Calculated properties

CsCrI3 [Pbcn], Cl substituting for I (site 1 of 2), 1 in 24 / PBEsol / substitution energy -0.68 eV
orthorhombic SnSi5C6 [No. 25], bismuth atom occupying a tin lattice site (Bi_Sn), 1 out of 6 / LDA (remark: doubtful: it includes the strain energy of another functional's geometry) / substitution energy 2.63 eV
CaSiO3-walstromite, bismuth atom occupying a silicon lattice site (Bi_Si) (site 1 of 3), 1 out of 6 / WC (remark: doubtful: it includes the strain energy of another functional's geometry) / substitution energy 8.00 eV
YScRhNi [F-43m], Nb substituting for Sc, 1 in 8 / SOGGA (remark: doubtful: it includes the strain energy of another functional's geometry) / substitution energy 1.39 eV
monoclinic GeSb4S7 [No. 11], phosphorus atom occupying a sulfur lattice site (P_S) (site 6 of 7), 1 out of 28 / optB88-vdW (remark: doubtful: it includes the strain energy of another functional's geometry) / substitution energy 1.88 eV
cubic ZnAl5S8 [No. 216], selenium atom occupying a sulfur lattice site (Se_S) (next to 3 Al and 1 Zn), 1 out of 32 / LDA (remark: doubtful: it includes the strain energy of another functional's geometry) / substitution energy 0.73 eV
cubic SnO2 [No. 205], magnesium atom occupying a tin lattice site (Mg_Sn), 1 out of 16 / PBEsol / substitution energy 1.75 eV
monoclinic Mg3Au2Ag2 [No. 12], indium atom occupying a magnesium lattice site (In_Mg) (next to 2 Ag, 6 Au and 6 Mg), 1 out of 12 / PBEsol / substitution energy 0.58 eV
cubic FeCo2Ga [No. 225], indium atom occupying an iron lattice site (In_Fe), 1 out of 8 / OFR2 (remark: doubtful: it includes the strain energy of another functional's geometry) / substitution energy 1.49 eV
cubic VCo3 [No. 221], lead atom occupying a vanadium lattice site (Pb_V), 1 out of 8 / PBEsol / substitution energy 3.09 eV
Mg3ZnO4 [Imm2], Ga substituting for Zn, 1 in 4 / HSE06 (remark: doubtful: it includes the strain energy of another functional's geometry) / substitution energy 1.23 eV
tetragonal Sr8Pd5Au [No. 82], barium atom occupying a strontium lattice site (Ba_Sr) (next to 1 Au and 2 Pd), 1 out of 16 / PBEsol / substitution energy 0.03 eV
trigonal Hg2Zn4SeTe5 [No. 156], gold atom occupying a zinc lattice site (Au_Zn) (site 1 of 4), 1 out of 12 / r2SCAN / substitution energy 1.48 eV
MgSc5 [P-6m2], Lu substituting for Sc (site 1 of 3), 1 in 20 / r2SCAN / substitution energy 0.08 eV
tetragonal Pt5GaBi [No. 123], silver atom occupying a bismuth lattice site (Ag_Bi), 1 out of 4 / PET-OMat-S (machine-learned potential) / substitution energy 1.05 eV
tetragonal perovskite SrHfO3, tantalum atom occupying a strontium lattice site (Ta_Sr), 1 out of 8 / MACE-MPA-0 (machine-learned potential) / substitution energy 6.37 eV